DFT results

HSE06 run on AlBaIO6 in P312 finished: formation energy per atom = -1.80 eV per atom
r2SCANh run on AlLu15O16Se8 in Cm finished: formation energy per atom = -3.31 eV per atom
r²SCAN run on Ba2GaNSn in P21/m finished: formation energy per atom = -0.77 eV per atom
r2SCAN+rVV10 run on epsilon-Ag3Sn in Pmmn finished: formation energy per atom = 0.00 eV per atom; vs expt.: formation enthalpy = -16.8 kJ/mol (298 K)
HSE06 run on Al4CdO7 in C2/c finished: formation energy per atom = -2.80 eV per atom
r²SCAN run on IrO48Si15Zn16 in P1 finished: formation energy per atom = -2.34 eV per atom
r2SCAN+rVV10 run on CuGdZn2 in Cmcm finished: formation energy per atom = -0.32 eV per atom
optB86b-vdW run on AsTe2 in C2 finished: formation energy per atom = 0.04 eV per atom
r²SCAN run on As2MnPd7 in I4/mmm finished: formation energy per atom = -0.41 eV per atom
r2SCAN+rVV10 run on infinite-layer CaCuO2 finished: formation energy per atom = -2.06 eV per atom
r²SCAN run on AlO6Sc3 in R-3 finished: formation energy per atom = -3.72 eV per atom
r²SCAN run on PtTiZn2 in Cmcm finished: formation energy per atom = -0.59 eV per atom
r²SCAN run on InGa11Si36C36N12 in Cm finished: formation energy per atom = -0.38 eV per atom
r2SCAN+U run on α-MnNaO2 in C2/m finished: formation energy per atom = -2.05 eV per atom
r²SCAN run on Cs2Hf2O5 in C2/m finished: formation energy per atom = -3.03 eV per atom
r2SCAN+rVV10 run on Hf2N3Y in P-3m1 finished: formation energy per atom = -2.03 eV per atom